FrSnP (#186); r²SCAN+rVV10; electron DOS effective mass: 0.18 m_0; effective density of states for electrons at room temperature: 1.9e+18 cm⁻³; energy of the next conduction band above the lowest one: 0.53 eV; hole effective mass mp*: 0.32 m_0; mdh*: 0.96 m_0; Nv at room temperature: 2.4e+19 cm⁻³
SF6 (C2/m); r²SCAN+rVV10; electron DOS effective mass: 1.2 m_0; effective density of states for electrons at room temperature: 3.3e+19 cm⁻³; energy of the next conduction band above the lowest one: 0.65 eV; hole effective mass mp*: 25 m_0; mdh*: 24 m_0; Nv at room temperature: 2.9e+21 cm⁻³
TmAgS2 (#109); DFT-r2SCAN; electron DOS effective mass: 0.29 m_0; effective density of states for electrons at room temperature: 3.9e+18 cm⁻³; energy of the next conduction band above the lowest one: 0.31 eV; hole effective mass mp*: 0.60 m_0; mdh*: 1.9 m_0; Nv at room temperature: 6.6e+19 cm⁻³
Li2HfSe2S (#71); DFT-r2SCAN; electron DOS effective mass: 1.4 m_0; effective density of states for electrons at room temperature: 4.3e+19 cm⁻³; energy of the next conduction band above the lowest one: 0.72 eV; hole effective mass mp*: 0.35 m_0; mdh*: 0.50 m_0; Nv at room temperature: 8.9e+18 cm⁻³
K4HgSb2 (#166); r²SCAN+rVV10; electron DOS effective mass: 0.28 m_0; effective density of states for electrons at room temperature: 3.7e+18 cm⁻³; energy of the next conduction band above the lowest one: 1.31 eV; hole effective mass mp*: 3.2 m_0; mdh*: 9.6 m_0; Nv at room temperature: 7.5e+20 cm⁻³
Pb2HoAl3O8 (Pn-3m); DFT-r2SCAN; electron DOS effective mass: 1.6 m_0; effective density of states for electrons at room temperature: 5.3e+19 cm⁻³; energy of the next conduction band above the lowest one: 0.00 eV; hole effective mass mp*: 3.0 m_0; mdh*: 6.5 m_0; Nv at room temperature: 4.2e+20 cm⁻³
RbSF5 (#62); DFT-r2SCAN; electron DOS effective mass: 1.5 m_0; effective density of states for electrons at room temperature: 4.7e+19 cm⁻³; energy of the next conduction band above the lowest one: 0.39 eV; hole effective mass mp*: 13 m_0; mdh*: 11 m_0; Nv at room temperature: 9.6e+20 cm⁻³
MgInAlTe4 (I-4); r²SCAN+rVV10; electron DOS effective mass: 0.44 m_0; effective density of states for electrons at room temperature: 7.4e+18 cm⁻³; energy of the next conduction band above the lowest one: 0.71 eV; hole effective mass mp*: 0.77 m_0; mdh*: 2.2 m_0; Nv at room temperature: 8.3e+19 cm⁻³
LiBa2As2 (#12); r²SCAN+rVV10; electron DOS effective mass: 1.0 m_0; effective density of states for electrons at room temperature: 2.6e+19 cm⁻³; energy of the next conduction band above the lowest one: 0.34 eV; hole effective mass mp*: 0.71 m_0; mdh*: 1.0 m_0; Nv at room temperature: 2.6e+19 cm⁻³
C13H9NO2 (#4); r²SCAN+rVV10; electron DOS effective mass: 6.6 m_0; effective density of states for electrons at room temperature: 4.3e+20 cm⁻³; energy of the next conduction band above the lowest one: 0.00 eV; hole effective mass mp*: 4.4 m_0; mdh*: 7.2 m_0; Nv at room temperature: 4.8e+20 cm⁻³
Sr3LaV3O12 (#8); DFT-r2SCAN; electron DOS effective mass: 5.1 m_0; effective density of states for electrons at room temperature: 2.9e+20 cm⁻³; energy of the next conduction band above the lowest one: 0.03 eV; hole effective mass mp*: 7.4 m_0; mdh*: 7.6 m_0; Nv at room temperature: 5.3e+20 cm⁻³
Ag(O2)F (#20); DFT-r2SCAN; electron DOS effective mass: 9.8 m_0; effective density of states for electrons at room temperature: 7.7e+20 cm⁻³; E(next same-spin CB) − E(lowest CB): 0.18 eV; hole effective mass mp*: 6.1 m_0; mdh*: 16 m_0; Nv at room temperature: 1.6e+21 cm⁻³
Sr3O2(AsO4) (#36); DFT-r2SCAN; electron DOS effective mass: 10 m_0; effective density of states for electrons at room temperature: 8.2e+20 cm⁻³; E(next same-spin CB) − E(lowest CB): 0.00 eV; hole effective mass mp*: 38 m_0; mdh*: 17 m_0; Nv at room temperature: 1.7e+21 cm⁻³
K2ZnHfO4 (I-4); DFT-r2SCAN; electron DOS effective mass: 0.50 m_0; effective density of states for electrons at room temperature: 8.7e+18 cm⁻³; energy of the next conduction band above the lowest one: 2.65 eV; hole effective mass mp*: 3.1 m_0; mdh*: 6.7 m_0; Nv at room temperature: 4.4e+20 cm⁻³
CaSnF4 (P4/mmm); DFT-r2SCAN; electron DOS effective mass: 0.66 m_0; effective density of states for electrons at room temperature: 1.4e+19 cm⁻³; energy of the next conduction band above the lowest one: 2.46 eV; hole effective mass mp*: 3.2 m_0; mdh*: 4.3 m_0; Nv at room temperature: 2.3e+20 cm⁻³
CsAgB2Cl8 (P-3); r²SCAN+rVV10; electron DOS effective mass: 1.0 m_0; effective density of states for electrons at room temperature: 2.6e+19 cm⁻³; energy of the next conduction band above the lowest one: 1.36 eV; hole effective mass mp*: 3.9 m_0; mdh*: 11 m_0; Nv at room temperature: 9e+20 cm⁻³
Ba2MnS3 (#63); r²SCAN+rVV10; electron DOS effective mass: 0.62 m_0; effective density of states for electrons at room temperature: 1.2e+19 cm⁻³; E(next same-spin CB) − E(lowest CB): 0.34 eV; hole effective mass mp*: 2.9 m_0; mdh*: 4.5 m_0; Nv at room temperature: 2.4e+20 cm⁻³
BaInCl3 (P21/m); r²SCAN+rVV10; electron DOS effective mass: 3.0 m_0; effective density of states for electrons at room temperature: 1.3e+20 cm⁻³; energy of the next conduction band above the lowest one: 0.29 eV; hole effective mass mp*: 4.6 m_0; mdh*: 4.9 m_0; Nv at room temperature: 2.7e+20 cm⁻³
CsKSiSe2S (#12); r²SCAN+rVV10; electron DOS effective mass: 1.3 m_0; effective density of states for electrons at room temperature: 3.9e+19 cm⁻³; energy of the next conduction band above the lowest one: 0.67 eV; hole effective mass mp*: 3.7 m_0; mdh*: 5.7 m_0; Nv at room temperature: 3.4e+20 cm⁻³
rosiaite-type MnSb2O6; r²SCAN+U; electron DOS effective mass: 0.33 m_0; effective density of states for electrons at room temperature: 4.7e+18 cm⁻³; E(next same-spin CB) − E(lowest CB): 1.44 eV; hole effective mass mp*: 15 m_0; mdh*: 19 m_0; Nv at room temperature: 2.1e+21 cm⁻³
K8SnSb4 (Fd-3m); r²SCAN+rVV10; electron DOS effective mass: 0.19 m_0; effective density of states for electrons at room temperature: 2.1e+18 cm⁻³; energy of the next conduction band above the lowest one: 0.37 eV; hole effective mass mp*: 13 m_0; mdh*: 22 m_0; Nv at room temperature: 2.7e+21 cm⁻³
Sr4SbAsI2 (#10); r²SCAN+rVV10; electron DOS effective mass: 0.84 m_0; effective density of states for electrons at room temperature: 1.9e+19 cm⁻³; energy of the next conduction band above the lowest one: 0.01 eV; hole effective mass mp*: 1.1 m_0; mdh*: 1.9 m_0; Nv at room temperature: 6.5e+19 cm⁻³
CsRb2Np3S8 (R3m); r²SCAN+rVV10; electron DOS effective mass: 4.3 m_0; effective density of states for electrons at room temperature: 2.2e+20 cm⁻³; E(next same-spin CB) − E(lowest CB): 0.06 eV; energy separation to the opposite-spin conduction band minimum: 0.05 eV; hole effective mass mp*: 15 m_0; mdh*: 5.1 m_0
C13H9NO3 (#2); r²SCAN+rVV10; electron DOS effective mass: 9.8 m_0; effective density of states for electrons at room temperature: 7.7e+20 cm⁻³; energy of the next conduction band above the lowest one: 0.21 eV; hole effective mass mp*: 11 m_0; mdh*: 12 m_0; Nv at room temperature: 1.1e+21 cm⁻³